DFT results

HSE06-D3(BJ)//r²SCAN+rVV10 run on α-cristobalite SiO2(101) with 4.9 single silanols per nm², reaction O-H* + O-WF5* → (O)2WF4* + HF (later ligand exchange; following O-H* + WF6 → O-WF5* + HF; the grafted W is bonded to one O of the surface), 1.63 nm² cell (remark: r2SCAN+rVV10 missed its lab check on barriers) finished: activation barrier = 1.40 eV, ΔE‡_rev (adsorbed products) = 0.43 eV
r²SCAN+rVV10 run on otherwise clean Ge(001)-2×1, reaction NH* → N* + H* (decomposition of an adsorbed fragment; the group's H moves to a surface Ge atom that is two bonds from its site) bridging the two atoms of one dimer (Ge and Ge), 2.56 nm² cell (remark: this method missed its lab check on barriers; a state with two lone dangling bonds may have a lower, spin-polarized form; other bonds change too; the forward barrier counts from a state in which a bond has already changed; the surface rearranged as it relaxed) finished: Ea from the start of the path = 2.16 eV, reverse activation energy = 1.08 eV